Simulation summary

Calculations on the (110) surface of ZnAgTi2 (P4/mmm) (8.0 Å film) with DFT (LDA) (remark: doubtful: it includes the strain energy of another functional's geometry) yield a surface energy of 1.96 J/m².
With SevenNet-l3i5 (machine-learned potential), we obtain for the (110) surface of B1 scandium nitride (9.6 Å film) a surface energy of 2.49 J/m².
Calculations on the (11-20) surface of GaInSb2 (P3m1) (8.9 Å film) with PBE+D3 (remark: doubtful: it includes the strain energy of another functional's geometry) yield a surface energy of 0.46 J/m².
With PET-OMAD-S (machine-learned potential), we obtain for the (110) surface of VTiC2 (P4/mmm) (8.4 Å film) a surface energy of 1.61 J/m².
With MACE-MPA-0 (machine-learned potential), we obtain for the (110) surface of chalcopyrite copper aluminum disulfide (3.8 Å film) a surface energy of 0.41 J/m².
Calculations on the (100) surface of Hg4CdTe5 (I-4m2) (7.1 Å film) with SevenNet-l3i5 (machine-learned potential) yield a surface energy of 0.12 J/m².
Calculations on the (010) surface of ZnCdSSe (Pmc21) (14.1 Å film) with DFT-r2SCAN yield a surface energy of 0.42 J/m².
With PET-OMAD-S (machine-learned potential), we obtain for the (11-20) surface of PbSiGe2 (R3m) (6.3 Å film) a surface energy of 0.65 J/m².